First-principles data

Within r2SCAN+rVV10, a 6-layer stack of MoS2 in AbA BcB CaC BcB AbA BcB stacking (sites lettered from the bottom, anions in capitals) (remark: not checked against measurements) is found to have an electrostatic potential offset of layer 2 relative to layer 1 (averaged over each layer's atoms, layers labelled from the bottom) of -46.8 mV, an interlayer electron transfer from layer 1 up to layer 2 of 1.67 ×10¹² cm⁻², an electrostatic potential offset of layer 3 relative to layer 2 (averaged over each layer's atoms, layers labelled from the bottom) of -54.5 mV, an interlayer electron transfer from layer 2 up to layer 3 of 1.77 ×10¹² cm⁻², an electrostatic potential offset of layer 4 relative to layer 3 (averaged over each layer's atoms, layers labelled from the bottom) of 55.0 mV and an interlayer electron transfer from layer 3 up to layer 4 of -1.78 ×10¹² cm⁻².
Within HSE06 on r2SCAN+rVV10 geometries, a WS$_{2}$ stack of 6 layers with layer stacking AbA BcB CaC AbA CaC BcB, sites lettered from the bottom (atomic planes listed from the bottom, A/B/C for anions and a/b/c for cations) (remark: not checked against measurements) is found to have an electrostatic potential offset of layer 2 relative to layer 1 (averaged over each layer's atoms, layers labelled from the bottom) of -41.7 mV, an electrostatic potential offset of layer 3 relative to layer 2 (averaged over each layer's atoms, layers labelled from the bottom) of -49.3 mV, an electrostatic potential offset of layer 4 relative to layer 3 (averaged over each layer's atoms, layers labelled from the bottom) of -49.3 mV, an electrostatic potential offset of layer 5 relative to layer 4 (averaged over each layer's atoms, layers labelled from the bottom) of 48.9 mV and an electrostatic potential offset of layer 6 relative to layer 5 (averaged over each layer's atoms, layers labelled from the bottom) of 41.7 mV.
a 4-layer stack of MoSi2N4 in AbBcBbA BcCaCcB CaAbAaC BcCaCcB stacking (atomic planes listed from the bottom, A/B/C for anions and a/b/c for cations) was studied in optB86b-vdW (remark: not checked against measurements), where its electrostatic potential offset of layer 2 relative to layer 1 (averaged over each layer's atoms, layers labelled from the bottom) equals 138.2 mV, its electrostatic potential offset of layer 3 relative to layer 2 (averaged over each layer's atoms, layers labelled from the bottom) equals 135.2 mV and its electrostatic potential offset of layer 4 relative to layer 3 (averaged over each layer's atoms, layers labelled from the bottom) equals -135.0 mV.
Within optB86b-vdW, a 6-layer stack of BN in Ab Ca Bc Ca Ab Bc stacking (atomic planes listed from the bottom, A/B/C for anions and a/b/c for cations) (remark: not checked against measurements) is found to have an electrostatic potential offset of layer 2 relative to layer 1 (averaged over each layer's atoms, layers labelled from the bottom) of -117.8 mV, an electrostatic potential offset of layer 3 relative to layer 2 (averaged over each layer's atoms, layers labelled from the bottom) of -139.5 mV, an electrostatic potential offset of layer 4 relative to layer 3 (averaged over each layer's atoms, layers labelled from the bottom) of 141.0 mV, an electrostatic potential offset of layer 5 relative to layer 4 (averaged over each layer's atoms, layers labelled from the bottom) of 144.9 mV and an electrostatic potential offset of layer 6 relative to layer 5 (averaged over each layer's atoms, layers labelled from the bottom) of 117.8 mV.
Within rev-vdW-DF2, WSe$_{2}$, 6 layers, stacked AbA BcB CaC BcB CaC BcB (atomic planes listed from the bottom, A/B/C for anions and a/b/c for cations) (remark: not checked against measurements) is found to have an electrostatic potential offset of layer 2 relative to layer 1 (averaged over each layer's atoms, layers labelled from the bottom) of -42.8 mV, an electrostatic potential offset of layer 3 relative to layer 2 (averaged over each layer's atoms, layers labelled from the bottom) of -51.6 mV, an electrostatic potential offset of layer 4 relative to layer 3 (averaged over each layer's atoms, layers labelled from the bottom) of 50.3 mV, an electrostatic potential offset of layer 5 relative to layer 4 (averaged over each layer's atoms, layers labelled from the bottom) of -50.5 mV and an electrostatic potential offset of layer 6 relative to layer 5 (averaged over each layer's atoms, layers labelled from the bottom) of 41.0 mV.
a 5-layer stack of H-MoTe2 in AbA BcB AbA CaC AbA stacking (atomic planes listed from the bottom, A/B/C for anions and a/b/c for cations) was studied in rev-vdW-DF2 with spin-orbit coupling (remark: not checked against measurements), where its electrostatic potential offset of layer 2 relative to layer 1 (averaged over each layer's atoms, layers labelled from the bottom) equals -44.8 mV, its electrostatic potential offset of layer 3 relative to layer 2 (averaged over each layer's atoms, layers labelled from the bottom) equals 54.7 mV, its electrostatic potential offset of layer 4 relative to layer 3 (averaged over each layer's atoms, layers labelled from the bottom) equals 56.1 mV and its electrostatic potential offset of layer 5 relative to layer 4 (averaged over each layer's atoms, layers labelled from the bottom) equals -62.2 mV.
a 3-layer stack of α-In2Se3-type In2S3 (fourfold side down) in AbBcA BaAcB AbBcA stacking (atomic planes listed from the bottom, A/B/C for anions and a/b/c for cations) was studied in DFT-LDA (remark: not checked against measurements; rough, as the gap is nearly or fully closed), where its electrostatic potential offset of layer 2 relative to layer 1 (averaged over each layer's atoms, layers labelled from the bottom) equals -782.5 mV and its electrostatic potential offset of layer 3 relative to layer 2 (averaged over each layer's atoms, layers labelled from the bottom) equals -755.1 mV.